Simulation summary

Compound; Space group; System; Functional; Remark; Result
La3Ni4Si2; C2/m; -; r2SCAN; -; "lattice constant a 11.32 Å; b 4.049 Å; unit-cell edge length c 8.338 Å; theoretical density 6.645 g cm⁻³; avg. NN distance rNN 2.528 Å; conventional unit-cell parameter β 112.2 deg"
HgZn4S4Se (100) surface; Imm2; 5.8 Å thin film; HSE06; -; theoretical min. direct gap 2.607 eV
CsRbI2Cl12; R-3m; -; AM05; -; enthalpy of formation -0.75 eV per atom
La2Pd6Al (10-11) surface; R-3m; 9.6 Å thin film; optB86b-vdW; -; electronic DOS in a window of about ±0.2 eV centered on the Fermi energy 0.375 states/eV per atom
HfZr2Ga2 (100) surface; P4/mbm; 10.8 Å thin film; MS-PBEl; doubtful: it includes the strain energy of another functional's geometry; E_surf 2.14 J/m2
Sc3Ru2Au; P4/mmm; -; r2SCAN+SOC; doubtful: it includes the strain energy of another functional's geometry; enthalpy of formation -0.78 eV per atom
MnGeCl4; C2/m; isolated sheet, thickness 1 layer; PBEsol+SOC; -; "largest single-site spin moment (m_max) 4.426 μB; maximum absolute local orbital moment 0.003 μB"
Mo6CoRh; Pm-3; -; r2SCAN; -; volume per atom 14.9 Å³/atom
Au3In3BiSb2 (11-20) surface; P3m1; 9.3 Å thin film; r2SCAN; -; electron work function 4.33 eV
Mg3Al13; Amm2; neutral Al-on-Mg antisite (AlMg) (next to 11 Al and 1 Mg), supercell of 32 atoms, under magnesium-rich conditions; HSE06; doubtful: it includes the strain energy of another functional's geometry; formation energy E_f -0.07 eV
In2GaTe2Se (100) surface; I4mm; 6.3 Å thin film; LDA; -; electron work function 4.79 eV
CrIr (100) surface; Cmmm; 5.7 Å thin film; r2SCAN; doubtful; electron work function 4.48 eV
CsRb3Cd2Sn2Te8; P222; -; PET-MAD-S 1.6+D3(BJ) (machine-learned potential); -; enthalpy of formation -0.83 eV per atom
BaVAsO6; P312; neutral O vacancy, 27-atom cell, from the pure elements; r2SCAN; doubtful; formation energy E_f 2.20 eV
hexagonal tungsten silicide; P6222; Er atom occupying a W lattice site (ErW), site fraction 1/9; PBEsol; -; substitution energy 0.56 eV
Ti3AuH3; Pm-3n; neutral C at an interstitial site (C_i), 28-atom supercell, referenced to the pure elements; r2SCAN+SOC; doubtful: it includes the strain energy of another functional's geometry; formation energy E_f 1.96 eV
Hf3V2S10; C2/m; -; r2SCAN+D3(BJ); -; mean layer spacing 5.834 Å
SrCu2O3; Cmmm; F atom occupying an O lattice site (FO) (3-fold site), x_F = 8.33%; r2SCAN; -; "lattice constant a 3.981 Å; b 11.49 Å; unit-cell edge length c 3.492 Å; average distance from the impurity site to the 3 nearest atoms 2.073 Å; atomic volume change ΔΩ/Ω0 0.920 %"
Zr3Au2Al; I41/amd; neutral Zr-on-Al antisite (ZrAl), periodic cell with 48 atoms; r2SCAN+D3(BJ)-ATM; -; theoretical HOMO-LUMO gap 0.000 eV
PtPd8Zn2 (100) surface; C2/m; 6.7 Å thin film; r2SCAN; -; electron work function 4.60 eV
iron(IV) chloride; Cmmm; neutral Fe-on-Cl antisite (FeCl) (1-fold site), periodic cell with 30 atoms; r2SCAN+rVV10; doubtful: the moment doesn't fit the electron count, so bands are partly filled on this k-mesh; "total spin moment ms of the cell 5.667 μB; largest single-site spin moment (m_max) 3.860 μB"
NaLuSe2; R-3m; -; HSE06; -; theoretical min. direct gap 3.936 eV
Zr2Zn3 (100) surface; Fdd2; 9.3 Å thin film; r2SCAN; -; electronic DOS in a window of about ±0.2 eV centered on the Fermi energy 1.157 states/eV per atom
Ti5TaCo4; P4/mmm; (110) surface, 4.2 Å film; r2SCAN; doubtful; "electronic DOS in a window of about ±0.2 eV centered on the Fermi energy 0.727 states/eV per atom; spin polarization near the Fermi level 2.98 %; largest single-site spin moment (m_max) 1.108 μB"